DD-PBE0 on HSE06 geometries predicts that substitutional Sb on the Si site in β-silicon nitride [P63/m, hexagonal] (charge 0, spin 1/2, about Cs symmetry, nucleus: N with 3 Si at 1.71 to 1.74 Å, 4.54 Å from the atom with the most spin, mean of 2 alike) (remark: this charge is never the stable one) has a ¹⁴N isotropic hyperfine coupling constant of 4.88 MHz, an axial part b of the ¹⁴N hyperfine interaction (A∥ = a_iso + 2b) of 0.42 MHz, a ¹⁴N nuclear quadrupole coupling constant of -2.08 MHz and a spin density integrated over the atom's Voronoi cell of 0.009 electrons.
PBEsol on HSE06 geometries gives substitutional B on the Al site in AlN (aluminum nitride) (charge +1, spin 1/2, about Cs symmetry, nucleus: N with 1 B at 1.53 Å and 3 Al at 1.95 to 1.99 Å, 3.18 Å from the atom with the most spin) a ¹⁴N isotropic hyperfine coupling constant of 1.18 MHz, an axial part b of the ¹⁴N hyperfine interaction (A∥ = a_iso + 2b) of 1.29 MHz, a ¹⁴N nuclear quadrupole coupling constant of -1.20 MHz and a spin density integrated over the atom's Voronoi cell of 0.023 electrons.
PBEsol on HSE06 geometries predicts that B on Ga's site next to interstitial N in wurtzite GaN [P63mc] (charge +1, spin 1, about Cs symmetry, nucleus: N with 1 N at 1.27 Å and 2 Ga at 1.96 Å, part of the defect, 1.27 Å from the atom with the most spin) has a ¹⁴N isotropic hyperfine coupling constant of 6.78 MHz, an axial part b of the ¹⁴N hyperfine interaction (A∥ = a_iso + 2b) of 10.4 MHz, a ¹⁴N nuclear quadrupole coupling constant of 0.93 MHz and a spin density integrated over the atom's Voronoi cell of 0.695 electrons.
DD-PBE0 on HSE06 geometries predicts that the vacancy-F pair (Vac_Si–F_O) in sinoite (disilicon dinitride oxide) (charge -1, spin 1, about C1 symmetry, nucleus: N with 2 Si at 1.64 to 1.65 Å, 3.1 Å from the atom with the most spin) has a ¹⁴N isotropic hyperfine coupling constant of 21.0 MHz, an axial part b of the ¹⁴N hyperfine interaction (A∥ = a_iso + 2b) of 3.08 MHz, a ¹⁴N nuclear quadrupole coupling constant of -1.71 MHz and a spin density integrated over the atom's Voronoi cell of 0.133 electrons.
HSE06 predicts that the H-vacancy pair (H_i–Vac_B) in h-boron nitride [P63/mmc, hexagonal] (at the measured lattice, charge 0, spin 1, about C2v symmetry, nucleus: N with 3 B at 1.44 to 1.45 Å, 2.36 Å from the atom with the most spin, mean of 2 alike, the lower in isotropic coupling's size of 2 such) has a ¹⁴N isotropic hyperfine coupling constant of 6.68 MHz, an axial part b of the ¹⁴N hyperfine interaction (A∥ = a_iso + 2b) of 1.51 MHz, a ¹⁴N nuclear quadrupole coupling constant of -0.38 MHz, an asymmetry parameter of the electric-field-gradient (EFG) tensor of 0.89, a spin density integrated over the atom's Voronoi cell of 0.045 electrons and a l = 0 projected spin population in the atom's PAW sphere of 0.005 electrons.
PBEsol on HSE06 geometries predicts that the vacancy-N pair (Vac_Zn–N_O) in ZnO (zinc(II) oxide) (charge +1, spin 1, about C1 symmetry, nucleus: N with 1 O at 1.24 Å and 3 Zn at 2.14 to 2.19 Å, part of the defect and with the most spin) has a ¹⁴N isotropic hyperfine coupling constant of 7.14 MHz, an axial part b of the ¹⁴N hyperfine interaction (A∥ = a_iso + 2b) of -10.5 MHz, a ¹⁴N nuclear quadrupole coupling constant of 1.72 MHz and a spin density integrated over the atom's Voronoi cell of 0.786 electrons.
DD-PBE0 on HSE06 geometries predicts that N on O's site in monoclinic HfO2 [P21/c] (charge +2, spin 1/2, on the O site with 3 Hf at a mean 2.08 Å, about C1 symmetry, nucleus: N with 1 O at 1.39 Å and 2 Hf at 2.14 to 2.24 Å, part of the defect and with the most spin) has a ¹⁴N isotropic hyperfine coupling constant of 32.3 MHz, an axial part b of the ¹⁴N hyperfine interaction (A∥ = a_iso + 2b) of 40.2 MHz, a ¹⁴N nuclear quadrupole coupling constant of -7.09 MHz and a spin density integrated over the atom's Voronoi cell of 0.777 electrons.